According to LDA, a 2D form of Ge₃H (with Br for the outermost H) (remark: doubtful: the gap is so narrow that the bands may be crossed or inverted) has a calculated smallest direct gap of 0.034 eV. According to PBEsol, barium silver titanium selenide (BaAg₂TiSe₄) (space group I222, No. 23) has a lattice constant a of 6.612 Å, a lattice constant b of 7.482 Å, a lattice constant c of 8.375 Å, a density of 5.746 g/cm³, a mean distance to the nearest neighbour of 2.554 Å and a shortest distance between two atoms of 2.401 Å.